We ran r²SCAN molecular dynamics on the recoil ejection of Al from the surface of amorphous Al₂O₃ with surface OH, after rearrangement (outward normal impulse on the aluminum atom, bound to the surface via 4 oxygen neighbors and recessed 3.04 Å from the highest atom, recoil energy 20.33 eV, one trajectory in a 1.11 nm² cell at 0 K) (remark: a learned potential made the glass) and found that its atomic-sphere magnetic moment of the Al at t = 4.53 fs is 0.00 μB, its atomic-sphere magnetic moment of the Al at t = 9.34 fs is 0.00 μB, its atomic-sphere magnetic moment of the Al at t = 13.73 fs is 0.16 μB, its atomic-sphere magnetic moment of the Al at t = 19.75 fs is 0.20 μB, its atomic-sphere magnetic moment of the Al at t = 26.98 fs is 0.03 μB and its atomic-sphere magnetic moment of the Al at t = 33.96 fs is 0.00 μB.